DFT results

Ni cluster of 5 atoms on the Si(111) surface, each top Si site bearing a single CH<sub>3</sub>, most stable isomer lying flat on the surface
functional: r2SCAN+rVV10
remark: an atom lies within the surface; the lowest form lies wholly beneath the top layer; the flat form isn't level
shortest distance to a surface Si atom: 2.24 Å
adhesion energy against the free cluster frozen in this shape (positive if bound): 15.97 eV